Computed values

ωB97M-V//PBE0-D3(BJ) gives the gas-phase reaction InMe2(Me-amd) → InMe(Me-amd) + Me (Me-amd: N,N'-dimethylacetamidinato) (remark: not checked against measurements) a bond dissociation enthalpy at 298 K of 277.5 kJ/mol, a ΔG<sub>rxn</sub> at 298 K and 1 bar of 230 kJ/mol, a ΔG<sub>rxn</sub> at 500 K and 1 bar of 196 kJ/mol and a ΔG<sub>rxn</sub> at 700 K and 1 bar of 162 kJ/mol.

r2SCAN with semicore states predicts that an O atom (bonded to 1 Ga and 2 Zn at 1.81 to 1.99 Å) in amorphous phase of In-Ga-Zn-O with 1:3:2 cation stoichiometry (quenched sample no. 3, free of defects) (remark: such values missed their lab check; a learned potential made the glass) has a C_Q(¹⁷O) of 6.31 MHz.